Simulation summary

Q: What does r2SCAN shifted to the HSE06 gap give for CsGeON (Pca21)?
A: The n (E ∥ a, λ = 589 nm) is 1.91, the refractive index along the b axis at 589 nm is 1.90 and the refractive index along the c axis at 589 nm is 1.95.

Q: What does r2SCAN+rVV10 shifted to the HSE06 gap give for C$_{24}$H$_{22}$O$_{12}$P$_4$Rb$_2$ (P$\bar{1}$)?
A: The refractive index at 589 nm in a direction 6° from the b axis is 1.66, the n (λ = 589 nm, E at 21° to a) is 1.80 and the principal refractive index at 589 nm (axis inclined 24° to c) is 2.12.